the aqueous cleavage of the Si-N bond of Si(OH)3-N(CH3)SiH3 (a cluster model of SiCN) by HF2⁻, 3 further explicit waters, etchant at 1 mol/L, associative path by ωB97M-V/C-PCM//B3LYP-D4 (remark: this method missed its lab check; the change with temperature is unreliable; ωB97M-V's Si-N barriers are far below those from measured etch rates) -> log10 of the Eyring rate per bond in s⁻¹ (80 °C, 1 mol/L of etchant) 2.8
TiAlN2 in I41/amd, Cl interstitial defect, most stable site, Cl takes a site of N and pushes that atom out, Cl next to 3 Al and 3 Ti and 5 N, host N displaced off the lattice sites by r2SCAN -> Bader charge of Cl -1.04 e, Bader volume of Cl 15.7 Å³
F-covered amorphous SiO2 (4.1 F atoms/nm²), ligand transfer F* + AlH(CH3)2 → H* + AlF(CH3)2, which hands H to a top Si atom (originally bonded to 3 O and 1 F), 1.45 nm² cell by transition-state theory on ωB97M-V//r2SCAN+rVV10 (remark: r2SCAN+rVV10 missed its lab check on barriers; a higher saddle may lie on the way; one patch of a glass that a learned potential made; the surface is metastable, as it has a lower form) -> log10 of the rate of crossing the barrier in s⁻¹ (from the gas at 1 Torr, per free site, 150 °C) 1.7, log10 of the rate of crossing the barrier in s⁻¹ (from the gas at 1 Torr, per free site, 250 °C) 1.4, log10 of the rate of crossing the barrier in s⁻¹ (from the gas at 1 Torr, per free site, 350 °C) 1.3, log10 of the rate constant of crossing the barrier in s⁻¹ (from the adsorbed state, 150 °C) 5.4, log10 of the rate constant of crossing the barrier in s⁻¹ (from the adsorbed state, 250 °C) 6.6, log10 of the rate constant of crossing the barrier in s⁻¹ (from the adsorbed state, 350 °C) 7.3
clean Ge(100)-p(2×2) with buckled dimers, Al atom (in CH3Al; bonded to C, and to 3 Ge of the surface) of the adsorbed product of the step AlMe2* → AlMe* + Me* (earlier: AlMe3 monomer dissociates at its bond to Me), coverage 0.78 per nm² by r2SCAN ΔSCF on r2SCAN+rVV10 geometries (remark: not checked against measurements; the product may have lower forms) -> core-level Al 2p3/2 binding-energy shift (relative to Al bonded to 3 C in gaseous AlMe3) -1.50 eV, initial-state part of the Al 2p3/2 shift (relative to Al bonded to 3 C in gaseous AlMe3) 1.77 eV, final-state (screening) part of the Al 2p3/2 shift (relative to Al bonded to 3 C in gaseous AlMe3) -3.27 eV